Formula	System	Method	Remark	Result
β-Ga2O3 (C2/m) with Cl on 2.78% of the O sites (1.6×10²¹ cm⁻³)	periodic array of neutral dopants, site beside 3 Ga (1 of them tetrahedral), at the undoped r2SCAN lattice, site symmetry m, no spin-orbit coupling	LAK on r²SCAN geometries	not checked against measurements	band velocity at the Fermi surface normalized to the undoped band's (corrected for the dopant array's band folding) 0.99; band-unfolding weight on the Fermi surface 96 %; fraction of the band's weight on chlorine at the Fermi surface 1.4 %; projected weight of the undoped band on the atom to be replaced, at the Fermi surface 1.4 %
the reaction CH* → C* + H* on Ni/Si-terminated NiSi(111)	-	harmonic transition-state theory on rev-vdW-DF2	this method missed its lab check on barriers	log10(k1/s⁻¹), forward step, T = 200 °C -4.0; log10(k1/s⁻¹), forward step, T = 300 °C -1.0; log10(k1/s⁻¹), forward step, T = 400 °C 1.2